DFT results

| formula | space group | system | theory | remark | result |
|---|---|---|---|---|---|
| MnAu4Ag | #123 | - | WC | not the ground state | density of states within about 0.4 eV of the Fermi level 0.365 states/eV per atom; spin polarisation near the Fermi level -22.49 %; largest spin moment on one atom 4.011 μB |
| Ni6AlTe2 | Cm | neutral Ni-on-Te antisite (5-fold site), 36-atom cell | r2SCAN+rVV10 | - | density of states within about 0.4 eV of the Fermi level 0.734 states/eV per atom; spin polarisation near the Fermi level -4.92 %; net spin moment of the cell 1.754 μB; largest spin moment on one atom 1.165 μB |
| Ni3Cu | P4/mmm | Pd substituting for Cu, 1 in 8 | DFT-r2SCAN | - | density of states within about 0.4 eV of the Fermi level 1.024 states/eV per atom; spin polarisation near the Fermi level -69.70 %; net spin moment of the cell 16.04 μB; largest spin moment on one atom 0.810 μB |
| zircon-type PrCrO4 | - | - | v2-sregTM | - | density of states within about 0.4 eV of the Fermi level 0.753 states/eV per atom; spin polarisation near the Fermi level 99.99 %; largest spin moment on one atom 1.772 μB |
| MgAu2Bi | P4/mmm | neutral Bi vacancy, 32-atom cell | r2SCAN+SOC | - | density of states within about 0.4 eV of the Fermi level 0.335 states/eV per atom |
| Sn2GeSi2C | #8 | - | DFT-PBEsol | - | density of states within about 0.4 eV of the Fermi level 0.194 states/eV per atom |
| Mn4Co3 | #148 | - | mBEEF | - | density of states within about 0.4 eV of the Fermi level 0.821 states/eV per atom; spin polarisation near the Fermi level 41.76 %; largest spin moment on one atom 3.691 μB |
| La2Rh3ZnP4 | #115 | Li atom occupying a Zn lattice site, 1 in every 4 substituted | DFT-PBEsol | - | density of states within about 0.4 eV of the Fermi level 0.388 states/eV per atom |
| Zr6In2N | #225 | P atom occupying a N lattice site, 1 in every 4 substituted | DFT-r2SCAN | - | density of states within about 0.4 eV of the Fermi level 0.902 states/eV per atom |
| Hf3Cu4Si4 | #12 | - | r2SCAN+D3(BJ)+SOC | - | density of states within about 0.4 eV of the Fermi level 0.369 states/eV per atom |
| Co3NiSi8 | #123 | Al atom occupying a Co lattice site (site 1 of 2), 1 in every 12 substituted | DFT-r2SCAN | - | density of states within about 0.4 eV of the Fermi level 0.204 states/eV per atom |
| 211 MAX phase Nb2AlC | - | Fe atom occupying an Al lattice site, Fe doping level: 12.5% | DFT-r2SCAN | - | density of states within about 0.4 eV of the Fermi level 0.378 states/eV per atom; spin polarisation near the Fermi level 0.45 %; largest spin moment on one atom 3.229 μB |